Computed values

Nb2VPt (P4_2/mmc, No. 131); r2SCAN meta-GGA; average Nb Bader charge 0.73 e; average V Bader charge 0.71 e; average Pt Bader charge -2.18 e
Ba2HgZnO2Se2 (P3m1, No. 156); r2SCAN meta-GGA; average Ba Bader charge 1.52 e; average Hg Bader charge 0.50 e; average Zn Bader charge 0.93 e; average O Bader charge -1.33 e; average Se Bader charge -0.91 e
RbLiGe2Cl6 (C2/c, No. 15); r2SCAN+rVV10; average Rb Bader charge 0.88 e; average Li Bader charge 0.91 e; average Ge Bader charge 1.14 e; average Cl Bader charge -0.68 e
CsNiO2 (C2/m, No. 12); r2SCAN+U; average Cs Bader charge 0.87 e; average Ni Bader charge 1.26 e; average O Bader charge -1.07 e